magnesium cadmium zinc selenide (MgCd2Zn3Se6) [P31m], uniaxial strain ∥ [1-100]: +1.2%
functional: PET-OMAD-S+D3(BJ) (machine-learned potential)
energy relative to the unstrained cell: 0.523 meV/atom
uniaxial stress, positive in tension: 0.584 GPa

Sc3InGaN5 [R3m]
functional: PBE
hole mass (harmonic mean over directions): 0.628 m_e